DFT results

Formula & Case & Theory & Average DOS within approximately ±0.2 eV of the Fermi level [states/eV per atom] & Spin polarization P close to the Fermi level [%] & Largest single-site spin moment (m$_{max}$) [μ_B] \\
\hline
TiO$_2$ & (001)-oriented film, thickness ~9 Å, Se replacing the outermost O atoms & DFT (LDA) & 0.517 & 46.14 & 0.222 \\